DFT results

## the second transition state in the aqueous cleavage of the Si-N bond of Si(NH2)3-NHBH2 (a cluster model of SiBN) by water, 3 further explicit waters, in pure water, associative path; at this point: Si-O forms and H transfer
B3LYP-D4/C-PCM results
Si–N(leaving group) distance: 1.797 Å
magnitude of the imaginary vibrational frequency: 160 1/cm
length of the forming Si–O bond: 2.687 Å
entering group–reaction centre–leaving group angle: 80 deg

## rutile TiO₂ codoped with 1 Zn_Ti and 1 W_Ti per 8 f.u., stress-free Cm structure, most stable atomic arrangement found, ideal rutile cell setting (a ≤ b)
PBEsol on r2SCAN+rVV10 geometries results
remark: not checked against measurements; functionals give different space groups
⟨Z*_aa⟩ of Ti: 6.01 e
site-averaged b-axis Born effective charge of titanium: 6.01 e
average Born effective charge of Ti along the c axis: 6.77 e
⟨Z*_aa⟩ of W: 8.43 e
site-averaged b-axis Born effective charge of tungsten: 8.43 e
average Born effective charge of W along the c axis: 7.60 e